Computed values

crystal  symmetry  case  method  remark  result
TaPd2 intermetallic  Immm, No. 71  neutral v_Pd, μ_Pd at the Pd-rich limit  r²SCAN  -  E_f 2.44 eV
strontium niobium oxide (Sr6NbO8)  Fm-3m, No. 225  (110) slab, outermost layer half a layer of Sr, subsurface 2 O, from the bulk band edges  HSE  -  electron affinity 1.80 eV
ordered Ba0.25Sr0.75O  Cmmm, No. 65  v_Sr, 4f position, fractional coordinates 0.25, 0.25, 0.5, optimal growth conditions for forming this defect  r2SCAN with HSE06 band edges  further charges may be stable  formation energy for EF in the middle of the band gap 0.18 eV
BaCu6Ge2S8  Pbcm, No. 57  F_S, 4d position, fractional coordinates 0.42, 0.77, 0.25, optimal growth conditions for forming this defect  r2SCAN with HSE06 band edges  -  formation energy (charge +1, Fermi level at VBM) 0.40 eV; formation energy (charge 0, Fermi level at VBM) 2.10 eV; formation energy (charge -1, Fermi level at VBM) 2.61 eV